Simulation summary

Crystal & Space group & System & Functional & Remark & Formation energy per atom [eV atom⁻¹] \\
\hline
TiCo2NiSi4 & Pm & - & WC & doubtful: it includes the strain energy of another functional's geometry & -0.4 \\
Sn3Bi6SbAs2 & C2/m & - & PET-MAD-S 1.6 (machine-learned potential) & - & 0.1 \\
Nb2AlN & P63/mmc & - & PET-OMat-S (machine-learned potential) & - & -0.7 \\
Sc4NiPd2Zn & R-3m & - & GGA-PBEsol & - & -0.7 \\
TlSe-type In0.5Ga0.5Se & I4/mcm & started as I4/mcm & LDA & doubtful: it includes the strain energy of another functional's geometry & -0.4 \\
AlB2N2P & P3m1 & - & BLYP & - & -0.6 \\
Au2CdSnS4 & I-42m & - & PBEsol+D3(BJ) & - & -0.2 \\
ZrCo2As2 & P-3m1 & - & HSE & doubtful: it includes the strain energy of another functional's geometry & -0.4 \\